First-principles data

| formula | space group | case | measured | theory | computed lowest direct bandgap [eV] |
|---|---|---|---|---|---|
| marshite (CuI) | - | - | band gap 2.95 eV (sphalerite, 298 K, direct) | rev-vdW-DF2 | 1.10 |
| CsCu2I3 | No. 63 | - | - | PBE | 1.82 |
| zincblende BeS | - | - | - | r²SCAN+D3 | 6.21 |
| spinel CdIn2O4 | No. 227 | at the r2SCAN geometry | - | HSE06 with spin-orbit coupling | 2.60 |